At the HSE06 level, C on the O site next to C on the O site (CO–CO) in ferroelectric orthorhombic hafnia (charge -1, spin 1/2, on the O site with 4 Hf at a mean 2.18 Å and the O site with 4 Hf at a mean 2.18 Å, about C1 symmetry, nucleus: C with 1 C at 1.48 Å and 4 Hf at 2.14 to 2.45 Å, part of the defect, 1.48 Å from the atom with the most spin) (remark: the electron may be partly the host's own) shows an isotropic HFCC for ¹³C of -1.57 MHz, a b(¹³C) (where A∥ = a + 2b) of 17.8 MHz, a spin density integrated over the atom's Voronoi cell of 0.210 electrons, a net s-electron spin within the atom's projector augmented-wave sphere of 0.003 electrons and a local p-channel spin population (PAW-sphere projection) of 0.088 electrons.
According to DD-PBE0 on HSE06 geometries, Al on the Si site next to Al on the Si site (AlSi–AlSi) in 4H-silicon carbide (P6$_3$mc, #186) (4H polytype, charge -1, spin 1/2, on the hexagonal site of Si and the hexagonal site of Si, about Cs symmetry, nucleus: C with 3 Si at 1.85 to 1.87 Å and 1 Al at 2.01 Å, 3.14 Å from the atom with the most spin, mean of 2 alike) has an isotropic HFCC for ¹³C of 15.4 MHz, a b(¹³C) (where A∥ = a + 2b) of 15.8 MHz and a spin density integrated over the atom's Voronoi cell of 0.150 electrons.
At the HSE06 level, Be at a substitutional site (BeC) in diamond (carbon) (charge -1, spin 1/2, about C3v symmetry, nucleus: C with 4 C at 1.50 to 1.55 Å, 1.5 Å from the atom with the most spin, mean of 3 alike) shows an isotropic HFCC for ¹³C of -11.2 MHz, a b(¹³C) (where A∥ = a + 2b) of 2.27 MHz, a spin density integrated over the atom's Voronoi cell of 0.006 electrons, a net s-electron spin within the atom's projector augmented-wave sphere of -0.002 electrons and a local p-channel spin population (PAW-sphere projection) of -0.002 electrons.
At the r2SCAN on HSE06 geometries level, C on the B site next to C on the B site (CB–CB) in BN (boron nitride) (F$\bar{4}$3m, #216) (charge +1, spin 1/2, about Cs symmetry, nucleus: C with 4 N at 1.42 to 1.52 Å, part of the defect, 2.85 Å from the atom with the most spin) (remark: in a test radical the isotropic part was over 25% off the all-electron value) shows an isotropic HFCC for ¹³C of -7.84 MHz and a b(¹³C) (where A∥ = a + 2b) of -1.00 MHz.
At the PBEsol on HSE06 geometries level, C on the N site next to C on the N site (CN–CN) in wurtzite aluminum nitride (charge -1, spin 1/2, about Cs symmetry, nucleus: C with 4 Al at 1.91 to 1.96 Å, part of the defect, 2.99 Å from the atom with the most spin) shows an isotropic HFCC for ¹³C of 37.4 MHz, a b(¹³C) (where A∥ = a + 2b) of 30.9 MHz and a spin density integrated over the atom's Voronoi cell of 0.335 electrons.